Calculated properties

According to r2SCAN+U, titanium vanadium oxide (Ti$_{2}$V$_{2}$O$_{7}$) (space group P1, no. 1) has a C$_{44}$ of 45.1 GPa, a C$_{55}$ of 48.1 GPa, a C$_{66}$ of 63.0 GPa, a C$_{14}$ of -0.8 GPa, a C$_{15}$ of 4.9 GPa and a C$_{16}$ of 12.8 GPa.
At the DFT (r2SCAN) level, manganese nickel arsenide (MnNiAs$_{2}$) (space group Pmn2$_{1}$, no. 31) shows a C$_{44}$ of 51.1 GPa, a C$_{55}$ of 32.8 GPa and a C$_{66}$ of 63.8 GPa.
According to DFT (r2SCAN), 4H hexagonal metallic silver has a C$_{11}$ of 147 GPa, a C$_{12}$ of 91.1 GPa, a C$_{13}$ of 72.7 GPa, a C$_{33}$ of 163 GPa and a C$_{44}$ of 19.9 GPa.
According to r2SCAN+rVV10, CeK$_{2}$Br$_{2}$Cl$_{4}$ (space group C2/m, no. 12) has a C$_{46}$ of 0.3 GPa.
According to r2SCAN+U, manganese niobium oxide (Mn$_{3}$NbO$_{8}$) (space group Cc, no. 9) has a C$_{44}$ of 52.7 GPa, a C$_{55}$ of 51.8 GPa, a C$_{66}$ of 89.3 GPa, a C$_{15}$ of 12.8 GPa, a C$_{25}$ of -6.3 GPa and a C$_{35}$ of 4.8 GPa.
At the DFT (r2SCAN) level, Sr2BiIrO6 (space group R-3) shows a C$_{15}$ of 3.4 GPa.
According to r2SCAN+rVV10, CrPSe$_{4}$ (space group C2/m, no. 12) has a C$_{44}$ of 8.7 GPa, a C$_{55}$ of 12.2 GPa, a C$_{66}$ of 43.4 GPa, a C$_{15}$ of 1.0 GPa, a C$_{25}$ of 4.5 GPa and a C$_{35}$ of -2.1 GPa.
At the DFT (r2SCAN) level, calcium vanadium antimonide (CaV$_{3}$Sb$_{4}$) (space group Fmmm, no. 69) shows a C$_{44}$ of 41.9 GPa, a C$_{55}$ of 46.2 GPa and a C$_{66}$ of 48.7 GPa.